Calculated properties

Calculations on Cu8Ga7BO16 [P1] with HSE06 hybrid DFT yield a calculated band gap E_g of 1.57 eV. With HSE06 hybrid DFT, we obtain for H₁₄SiC₄N₂F₆ [P-1, No. 2] a calculated band gap E_g of 9.22 eV. Calculations on NaTi5Te10 [P-1] with r2SCAN+rVV10 yield a calculated band gap E_g of 0.00 eV. With r2SCANh, we obtain for CrSr₁₆Ge₁₅O₄₈ [Fm-3m, No. 225] a calculated band gap E_g of 1.72 eV. Calculations on Si₂BP [I-42d, No. 122] with HSE06 hybrid DFT yield a calculated band gap E_g of 0.94 eV. Calculations on Bi₆YLa₁₇O₃₆ [P1, No. 1] with r2SCANh yield a calculated band gap E_g of 3.74 eV. Calculations on RuSbS [P2₁/c, No. 14] (start: HSE06) with G₀W₀@HSE06 with spin-orbit coupling yield a calculated band gap E_g of 1.55 eV. Calculations on SnTi₃Sc₄O₁₄ [R-3m, No. 166] with an optimally tuned hybrid with spin-orbit coupling yield a calculated band gap E_g of 4.61 eV. Calculations on SnLi₂N₂ [I-42d, No. 122] with HSE06 hybrid DFT yield a calculated band gap E_g of 2.27 eV. Calculations on tetradymite-type Bi₂Te₂Se [R-3m, No. 166] with HSE06 hybrid DFT yield a calculated band gap E_g of 0.57 eV. When it is measured, the band gap is 0.29 eV (maximum of Bi2Te3-Bi2Se3 solid solutions, near this composition). With HSE06 hybrid DFT, we obtain for ferroelectric lithium tantalate [R3c, No. 161] a calculated band gap E_g of 5.38 eV. In the lab, it shows a band gap of 4.7 eV. With r2SCAN+rVV10, we obtain for BiPd₂Sb [P-6m2, No. 187] a calculated band gap E_g of 0.00 eV. With r2SCAN meta-GGA, we obtain for Ga₈Cu₇LiO₁₆ [P1, No. 1] a calculated band gap E_g of 0.26 eV. With r2SCAN meta-GGA, we obtain for SnTiSc [I4/mmm, No. 139] a calculated band gap E_g of 0.00 eV. Calculations on Mg4VO5 [I4/m] with HSE06 hybrid DFT yield a calculated band gap E_g of 3.30 eV. With r2SCANh, we obtain for MgCa₁₅Ge₁₆N₃₂ [I-4, No. 82] a calculated band gap E_g of 3.96 eV.